Computed values

Q: What does r2SCAN+rVV10 give for CaBaNa2As2 (P4/nmm)?
A: The formation enthalpy is -1.01 eV atom⁻¹.

Task: estimate the r2SCAN+rVV10 result for Li2CdGeSe4 (I-4).
Answer: calculated VBM–CBM gap 2.27 eV
Measurements on Li2CdGeSe4 (orthorhombic) find a band gap of 2.5 eV.

Task: estimate the PBE bands corrected to HSE06 with PBE electron-phonon scattering, in an energy-diffusion equation result for a 30 µm, 2 × 10¹⁵ cm⁻³ doped 4H-GaN epilayer.
Answer: electric field F at αe = 10⁴ cm⁻¹ 3.99 MV/cm

Task: estimate the RPBE result for the (211) surface of Ni2B (I4/mcm).
Answer: ΔE_H (RPBE) -0.41 eV, CH3 adsorption energy using the revised PBE functional of Hammer, Hansen and Nørskov 0.59 eV and difference in adsorption energy (H minus CH3) calculated with the RPBE functional -1.01 eV

Q: What does hybrid DFT (HSE06) give for GaLi3O3 (C2221)?
A: The calculated VBM–CBM gap is 5.42 eV.

Q: What does G₀W₀@r2SCAN give for ScRbO2 (R-3m)?
A: The smallest direct quasiparticle gap from G0W0 on top of r2SCAN is 6.20 eV and the offset of the smallest direct gap above the band gap in G0W0 starting from r2SCAN is 0.41 eV.

Task: estimate the DFT (r2SCAN) result for BiPbNi2Y2(001) (P-4m2).
Answer: r2SCAN molecular adsorption energy of CH4 -0.17 eV

Task: estimate the r2SCAN+rVV10 result for Pt2LaNa2(0001) (P-3m1).
Answer: vacuum work function 2.42 eV

Q: What does DFT (PBE) give for TiYSi (P4/nmm)?
A: The V/N is 20.6 Å³/atom.

Q: What does DFT (r2SCAN) give for CsBaScGe2O7 (P21/m)?
A: The magnetization M is 0.00 μ_B/atom.

Q: What does DFT (r2SCAN) give for Al2Ru2TbB (P4/mmm)?
A: The mass density is 7.46 g/cm^3, the energy above the lowest-energy combination of other phases is -1 meV/atom and the N(EF) is 0.38 per eV per atom.

Task: estimate the DFT (r2SCAN) result for BiSnNi4 (I4/mmm).
Answer: mass density 9.71 g/cm^3, energy of cohesion 4.09 eV atom⁻¹ and N(EF) 0.423 per eV per atom